First-principles data

Q: What does DLPNO-CCSD(T)/CBS//B3LYP-D4 plus ωB97M-V/SMD solvation give for the aqueous cleavage of the Si-H bond of SiF3-H by HF with H3O⁺ (3 further explicit waters, etchant at 1 mol/L, its parts already together, an alternative to the lowest path found, associative path) (remark: this method missed its lab check)?
A: The Gibbs energy barrier at 25 °C (largest rise from the reactants or any minimum reached first) is 76.2 kJ/mol.

Q: What does LC-ωPBE-D3(BJ)/SMD//B3LYP-D4 give for the aqueous oxidation of the Si-Si bond of SiH3-SiH3 (a cluster model of silicon) by HO2⁻ (4 further explicit waters, etchant at 1 mol/L, an alternative to the lowest path found, multistep oxidation) (remark: this method missed its lab check)?
A: The Gibbs energy barrier at 25 °C (largest rise from the reactants or any minimum reached first) is 88.4 kJ/mol.